crystal & case & theory & remark & result \\
\hline
a-Ga-Zn-O (cation ratio Ga:Zn = 5:1) & Ga atom (bonded to 4 O; to 5 O without the defect; 2.57 Å from the defect) at interstitial H (charge -1; as H on metal; nearest metals Ga at 1.6 Å, Ga at 2.6 Å, Ga at 2.7 Å, Ga at 2.8 Å and Zn at 2.9 Å) & r²SCAN & such values missed their lab check; a learned potential made the glass; usually not the lowest form at this charge & ⁷¹Ga quadrupole coupling constant (C_Q) 16.3 MHz; η$_Q$ 0.88 \\
a-In-Ga-O (cation ratio In:Ga = 1:5) & Ga atom (bonded to 6 O; 3.74 Å from the defect) at an O vacancy holding one H (charge -1; as H on metal; the missing O was bonded to 1 In and 2 Ga; nearest metals Ga at 1.6 Å, Ga at 2.0 Å, In at 2.2 Å, Ga at 3.3 Å and Ga at 3.3 Å) & LAK on r2SCAN geometries & such values missed their lab check; a learned potential made the glass; metals trap two of the electrons, and in HSE06 such forms are almost never as stable as charge +1 & ⁷¹Ga quadrupole coupling constant (C_Q) 8.0 MHz \\